First-principles data

According to r2SCAN meta-GGA, Zr3Ni4Si4 (Immm) has an interband ε2 (3 eV) of 15 and an interband ε2 (5 eV) of 10.

According to r2SCAN meta-GGA, SrLaSi3 (Cmcm) has an interband ε2 (0.5 eV) of 63, an interband ε2 (0.75 eV) of 38, an interband ε2 (1 eV) of 32, an interband ε2 (1.25 eV) of 24, an interband ε2 (1.5 eV) of 17 and an interband ε2 (2 eV) of 10.

According to r2SCAN+rVV10, AgCu2SnTe4 (I-42m) has an interband ε2 (0.5 eV) of 14, an interband ε2 (0.75 eV) of 11, an interband ε2 (1 eV) of 4.3, an interband ε2 (1.25 eV) of 4.9, an interband ε2 (1.5 eV) of 8.4 and an interband ε2 (2 eV) of 4.7.

At the r2SCAN meta-GGA level, Sr2PtCuN (P4/mmm) shows an interband ε2 (0.5 eV) of 12, an interband ε2 (0.75 eV) of 9.3, an interband ε2 (1 eV) of 9.1, an interband ε2 (1.25 eV) of 8.8, an interband ε2 (1.5 eV) of 8.9 and an interband ε2 (2 eV) of 12.

According to r2SCAN meta-GGA, ordered ScHf0.5Zr0.5 (R3m) has an interband ε2 (0.5 eV) of 80, an interband ε2 (0.75 eV) of 51, an interband ε2 (1 eV) of 34, an interband ε2 (1.25 eV) of 33, an interband ε2 (1.5 eV) of 26 and an interband ε2 (2 eV) of 17.

At the r2SCAN+rVV10 level, La4BiSe3 (I4/mmm) shows an interband ε2 (0.5 eV) of 10, an interband ε2 (0.75 eV) of 3.4, an interband ε2 (1 eV) of 2.0, an interband ε2 (1.25 eV) of 1.6, an interband ε2 (1.5 eV) of 2.0 and an interband ε2 (2 eV) of 3.8.

According to r2SCAN meta-GGA, SrZnGa2Al (I-4m2) has an interband ε2 (0.5 eV) of 19, an interband ε2 (0.75 eV) of 20, an interband ε2 (1 eV) of 17, an interband ε2 (1.25 eV) of 17, an interband ε2 (1.5 eV) of 20 and an interband ε2 (2 eV) of 23.

According to r2SCAN meta-GGA, MgCuAl2 (Cmcm) has an interband ε2 (3 eV) of 20 and an interband ε2 (5 eV) of 3.2.

At the r2SCAN meta-GGA level, TaV4W3 (Pmmm) shows an interband ε2 (0.5 eV) of 70, an interband ε2 (0.75 eV) of 24, an interband ε2 (1 eV) of 20, an interband ε2 (1.25 eV) of 21, an interband ε2 (1.5 eV) of 20 and an interband ε2 (2 eV) of 24.

At the r2SCAN+rVV10 level, CaYTe2 (R-3m) shows an interband ε2 (3 eV) of 3.0 and an interband ε2 (5 eV) of 8.8.

At the r2SCAN meta-GGA level, NbPt6Sn (P4/mmm) shows an interband ε2 (0.5 eV) of 36, an interband ε2 (0.75 eV) of 31, an interband ε2 (1 eV) of 37, an interband ε2 (1.25 eV) of 33, an interband ε2 (1.5 eV) of 35 and an interband ε2 (2 eV) of 31.

According to r2SCAN+rVV10, Na3Sr2YbBiAs2 (Amm2) has an interband ε2 (0.5 eV) of 2.3, an interband ε2 (0.75 eV) of 1.9, an interband ε2 (1 eV) of 2.3, an interband ε2 (1.25 eV) of 1.6, an interband ε2 (1.5 eV) of 1.5 and an interband ε2 (2 eV) of 2.7.